First-principles data

HSE run on BaInVF6 in P3m1, neutral Cu interstitial, 27-atom cell finished: computed energy gap between occupied and unoccupied states = 0.066 eV, net spin magnetisation per cell = 7 μB, maximum spin magnetic moment on a single atom = 1.925 μB
HISS run on H2HgNCl in Pmma, no. 51, neutral interstitial nitrogen (N_i), calculated in a cell of 40 atoms finished: computed energy gap between occupied and unoccupied states = 3.323 eV, net spin magnetisation per cell = 1 μB, maximum spin magnetic moment on a single atom = 0.190 μB
HSE06+D3(BJ) run on SnPtSe4 in P-3m1, no. 164 finished: computed energy gap between occupied and unoccupied states = 0.000 eV
HSE run on ordered GaP0.875As0.125 in P3m1, no. 156, neutral phosphorus vacancy (VP) (site 6 of 7), calculated in a cell of 48 atoms finished: computed energy gap between occupied and unoccupied states = 0.000 eV, net spin magnetisation per cell = 1 μB, maximum spin magnetic moment on a single atom = 0.124 μB
CAM-B3LYP run on tetragonal potassium niobate, germanium-on-niobium substitution (GeNb), 1 out of 8 finished: computed energy gap between occupied and unoccupied states = 0.000 eV, net spin magnetisation per cell = 1 μB, maximum spin magnetic moment on a single atom = 0.324 μB
PBEsol0 run on CaGe2O5 in P-1, Cr substituting for Ca, 1 in 4 finished: computed energy gap between occupied and unoccupied states = 3.085 eV, net spin magnetisation per cell = 4 μB, maximum spin magnetic moment on a single atom = 3.329 μB
TM run on clinopyroxene MgGeO3 in C2/c, B substituting for Ge, 1 in 8 finished: computed energy gap between occupied and unoccupied states = 0.727 eV
GGA-PBEsol run on ordered Sn0.3125Ge0.4375Si0.25 in P3m1, no. 156, lead-on-tin substitution (PbSn) (next to 3 Si and 1 Sn), 1 out of 15 finished: computed energy gap between occupied and unoccupied states = 0.000 eV
HSEsol run on Ge7S2SeTe4 in Cm, neutral S vacancy (site 1 of 2), 42-atom cell finished: computed energy gap between occupied and unoccupied states = 0.078 eV
LDA run on 1T-SnSe2 in P-3m1, W substituting for Sn, 1 in 9 (remark: doubtful: it relaxed to a cell whose proportions differ from the given one's by over 8%) finished: computed energy gap between occupied and unoccupied states = 0.000 eV
r2SCAN+D3(BJ) run on stannite Cu2HgSnSe4 in I-42m, Bi substituting for Se, 1 in 16 finished: computed energy gap between occupied and unoccupied states = 0.000 eV
HSE run on Mg2AgO6I in R3, no. 146, zinc-on-silver substitution (ZnAg), 1 out of 4 finished: computed energy gap between occupied and unoccupied states = 0.000 eV
r2SCAN+rVV10 run on CaAs2 in Pnma, no. 62, tellurium-on-arsenic substitution (TeAs) (7-fold site), 1 out of 16 finished: computed energy gap between occupied and unoccupied states = 0.000 eV
r2SCANh run on Sr5Sn3 in Fmmm, no. 69 finished: computed energy gap between occupied and unoccupied states = 0.177 eV
optPBE-vdW run on ordered GaP0.125As0.875 in Fmm2, no. 42, neutral arsenic antisite on the gallium site (AsGa) (site 2 of 4), calculated in a cell of 32 atoms finished: computed energy gap between occupied and unoccupied states = 0.042 eV
HSE run on In3Al2NP4 in Cm, no. 8, oxygen-on-phosphorus substitution (OP) (next to 1 Al and 3 In), 1 out of 12 finished: computed energy gap between occupied and unoccupied states = 0.000 eV